DFT results

DFT-HSE06 predicts that MgHg<sub>2</sub>STe<sub>2</sub> (Cm, no. 8) (at a pressure of 2 GPa) has a lattice constant a of 14.56 Å, a lattice constant b of 4.417 Å, a lattice constant c of 6.158 Å, a density of 6.587 g/cm³, a mean distance to the nearest neighbour of 2.576 Å and a shortest distance from Mg to its first shell of neighbours of 2.401 Å.
DFT-r2SCAN predicts that PtZn<sub>2</sub>Al (P6<sub>3</sub>/mmc, no. 194) has a lattice constant a of 4.217 Å, a lattice constant c of 8.028 Å, a density of 9.478 g/cm³ and a mean distance to the nearest neighbour of 2.528 Å.
DFT-r2SCAN predicts that Ga3NAs2 (I-4m2) (-0.8% biaxial strain in the (001) plane) has a lattice constant a of 3.725 Å, a lattice constant c of 15.79 Å, a density of 5.653 g/cm³, a mean distance to the nearest neighbour of 2.240 Å, a shortest distance from As to its first shell of neighbours of 2.383 Å and a longest distance from As to its first shell of neighbours of 2.390 Å.
DFT-r2SCAN gives Ca5Au4In (P4/mmm) a lattice constant a of 3.613 Å, a lattice constant c of 18.81 Å, a density of 7.459 g/cm³ and a mean distance to the nearest neighbour of 3.143 Å.